MS2 run on tin diiodide, two-dimensional structure, at the lattice parameters of GeI2 finished: harmonic average of the effective mass of holes over crystal directions = 0.807 m0
PBEsol run on PbAl2BaO6 [P4/mmm, no. 123] finished: formation enthalpy = -2.3 eV per atom
rev-vdW-DF2 run on CdPbO2 [P4/nmm, no. 129], at the lattice parameters of PbGeO2 finished: average nearest-neighbor distance = 2.216 Å, average nearest-neighbor distance at the 4-coordinate Cd site = 2.191 Å
HSE03 run on CuVI2F [C2/m, no. 12], at 6 gigapascals finished: net magnetic moment μ = 0.0 μB per atom
MACE-MPA-0 (machine-learned potential) run on Sn2HfGeP4 [Cm] finished: formation enthalpy = -0.1 eV per atom
PBE run on MoLa2N2O2 [P-6m2, no. 187], at 10 gigapascals finished: relative change in volume ΔV/V0 = -5.866 %
r2SCAN run on CuLaSrO4 [Cmmm, no. 65] finished: energy relative to the ordered I4mm structure = -2.607 meV atom⁻¹
PBEsol run on In2GeSnO7 [Cm] finished: formation enthalpy = -1.6 eV per atom
PBEsol run on ZnGeSi2N4 [I-4, no. 82], at 1.5 gigapascals finished: electronic density of states near the Fermi level (within about 0.2 eV) = 0.087 states/eV per atom
r2SCAN run on WP [P63mc] finished: formation enthalpy = 0.2 eV per atom
PBE run on Ga2InNi6Mn3 [P-3m1, no. 164], ε_biax = +1.2% in the (0001) plane finished: cell volume per atom = 13 Å³ per atom
PBE run on Pt2FeMn [I-4m2, no. 119] finished: cell volume per atom = 14 Å³ per atom